Simulation summary

HISS predicts that H at an interstitial site near the interface between (0001)-oriented 4H-SiC and its Al2O3 overlayer (0.4 Å into the amorphous Al2O3 from interface 2, the C face, (000-1), of 4H-SiC against Al2O3, bonded to 1 C at charge +1, bonded to 1 C at charge -1) (remark: one site in one model; a metastable level in HSE06; the H stays a proton, with its electrons on the stack's own atoms; the same calculation in HSE06 missed its lab check) has a +1/0 CTL referenced to the 4H-SiC VBM of 2.80 eV.

HSE06 predicts that S in place of C close to the boundary between the SiO2 film and the 4H-SiC(11-20) substrate (2.2 Å into the 4H-SiC from interface 1) (remark: one site in one model; this method missed its lab check) has a +1/0 CTL referenced to the 4H-SiC VBM of 1.45 eV.